Compound	Space group	Method	Remark	Result
Mg2HgZn2Te5	R3m, #160	r²SCAN	-	hole mass (harmonic mean over directions) 0.268 m_e
CsBaSbBr6	P312, #149	LDA	doubtful: it relaxed to a cell whose proportions differ from the given one's by over 8%	hole mass (harmonic mean over directions) 1.824 m_e; shear modulus (Hill average) 3.22 GPa; Young's modulus (Hill average) 8.90 GPa; elastic constant C11 24.32 GPa; elastic constant C12 18.43 GPa
InGaAl4P2As4	Cm, #8	optB86b-vdW	-	hole mass (harmonic mean over directions) 0.227 m_e
Fr3CsAt4	Im-3m	SCAN+rVV10	-	hole mass (harmonic mean over directions) 0.829 m_e; energy of mixing from FrAt and CsAt in the Pm-3m structure 0.730 meV/atom
ordered Sn0.5Ge0.5Te2	P-42c, #112	HISS	doubtful: it relaxed to a cell whose proportions differ from the given one's by over 8%	hole mass (harmonic mean over directions) 0.315 m_e
Rb3LuCl6	R-3	r²SCAN	doubtful: two programs disagree under PBEsol	hole mass (harmonic mean over directions) 5.254 m_e
scandium orthoniobate	C2/m, #12	vdW-DF-cx	-	hole mass (harmonic mean over directions) 5.834 m_e
AgZnVO4	I-4, #82	GGA-PBEsol	doubtful	hole mass (harmonic mean over directions) 5.122 m_e
KNaS	P63/mmc, #194	MS2	-	hole mass (harmonic mean over directions) 0.884 m_e
Al4BP5	I-4m2, #119	r²SCAN	-	hole mass (harmonic mean over directions) 0.370 m_e
Li4Mg2ZnCdAs4	I-42m	r²SCAN	-	hole mass (harmonic mean over directions) 0.245 m_e; highest zone-centre vibration of the computed cell 392.3 cm⁻¹; energy of mixing from Li2MgZnAs2 and Li2MgCdAs2 in the P-4m2 structure -0.205 meV/atom
MgPb2S2Se	I4/mmm, #139	GGA-PBEsol	-	hole mass (harmonic mean over directions) 0.358 m_e; shear modulus (Hill average) 21.42 GPa; Young's modulus (Hill average) 57.05 GPa; elastic constant C11 97.87 GPa; elastic constant C12 51.99 GPa
NaLiHgSiSe4	I-4, #82	HISS	-	hole mass (harmonic mean over directions) 1.107 m_e; shear modulus (Hill average) 12.02 GPa; Young's modulus (Hill average) 32.58 GPa; highest zone-centre vibration of the computed cell 454.1 cm⁻¹; energy of mixing from Li2HgSiSe4 and Na2HgSiSe4 in the I-42m structure 12.47 meV/atom; Poisson's ratio (Hill average) 0.355
LiTaOsGe	F-43m	MS0	-	hole mass (harmonic mean over directions) 0.459 m_e
Cu4Zn2Si2SeS7	Pm, #6	r2SCAN+rVV10+SOC	doubtful	hole mass (harmonic mean over directions) 0.790 m_e
Ba2SrAs2	P-3m1, #164	N12	doubtful: the gap is so narrow that the bands may be inverted	hole mass (harmonic mean over directions) 0.211 m_e
Ga2Al2PSbAs2	Fmm2, #42	r²SCAN	-	hole mass (harmonic mean over directions) 0.208 m_e; highest zone-centre vibration of the computed cell 410.4 cm⁻¹; energy of mixing from Ga2Al2PAs3 and Ga2Al2PSb3 in the Fmm2 structure 11.80 meV/atom
Pb4CdTe2Se3	Cm, #8	BEEF-vdW	-	hole mass (harmonic mean over directions) 0.390 m_e
AgCd2InSe4	I-42m, #121	OFR2	-	hole mass (harmonic mean over directions) 0.145 m_e
Al2Si2O7	C2/m, #12	TM	doubtful	hole mass (harmonic mean over directions) 2.132 m_e
BaAlGaTe4	P-42m	LDA	-	hole mass (harmonic mean over directions) 0.280 m_e; shear modulus (Hill average) 15.75 GPa; Young's modulus (Hill average) 39.81 GPa; highest zone-centre vibration of the computed cell 327.6 cm⁻¹; energy of mixing from BaAl2Te4 and BaGa2Te4 in the P4/nbm structure 1.043 meV/atom; Poisson's ratio (Hill average) 0.264
RbKNaBi	F-43m	r²SCAN	-	hole mass (harmonic mean over directions) 0.233 m_e
calcium thioaluminate	I422, #97	SG4	doubtful	hole mass (harmonic mean over directions) 1.086 m_e
CsRbSn2Br6	R32, #155	GGA-PBEsol	-	hole mass (harmonic mean over directions) 0.077 m_e; highest zone-centre vibration of the computed cell 151.7 cm⁻¹